First-principles data

orthorhombic AuK3Te [Pnma, orthorhombic], (1 2 1) face | r2SCAN (remark: perhaps lowered by a distortion) | surface energy γ 0.19 J m⁻²
ordered InSb<sub>0.5</sub>P<sub>0.5</sub> [I-42d] | r2SCAN+rVV10 | calculated bandgap 0.48 eV
HfS<sub>2</sub>Br<sub>2</sub> [C2/m] | HSE06 | calculated bandgap 2.60 eV
MgBe<sub>2</sub>S<sub>3</sub> [Cc] | HSE06 | E<sub>f</sub> -1.26 eV atom⁻¹
δ-Pd<sub>2</sub>Al<sub>3</sub> [P-3m1] | vdW-DF-cx | E<sub>f</sub> -0.77 eV atom⁻¹
BeCN2 [I-4m2] | r2SCAN | magnetic moment 0.00 μB per atom
SrLa<sub>2</sub>Te<sub>4</sub> (2 1 3) surface [I-42d] | r2SCAN | surface energy γ 0.53 J m⁻²
ZnAlPS [R3m] | HSEsol | magnetic moment 0.00 μB per atom
In<sub>2</sub>S<sub>5</sub> [C2/c] | a calculation of effective masses (r2SCAN on HSE06+D3's structure, without spin-orbit coupling) | energy of the lowest opposite-spin conduction state above the conduction band minimum 0.00 eV | interband spacing to the next-higher band at the electron band edge 0.26 eV | minimum VB1–VB2 splitting over states near the VBM 0.00 eV | minimum eigenvalue of the hole effective-mass tensor 1.15 m_0 | highest hole effective mass in any crystal direction 3.64 m_0 | abs(E<sub>v</sub>↑ − E<sub>v</sub>↓) 0.00 eV
Bi<sub>2</sub>InTaO<sub>7</sub> (1 1 2) surface [Imma] | r2SCAN (remark: perhaps lowered by a distortion) | surface energy γ 0.76 J m⁻²
MgSi<sub>23</sub> [Pm-3n], temperature: 1200 | PET-MAD corrected by r2SCAN | thermal expansion anisotropy (α<sub>max</sub> − α<sub>min</sub> along the cell axes) from 300 K to 1200 K in MD with a DFT-corrected potential 0.0 ppm/°C
Fe<sub>4</sub>O<sub>5</sub> [Cmcm] | r2SCAN+U, with HSE06's ε∞ | maximum phonon frequency ω<sub>max</sub> at Γ (with NAC) 627 cm⁻¹ | refractive index for light polarised along the slowest principal axis 2.76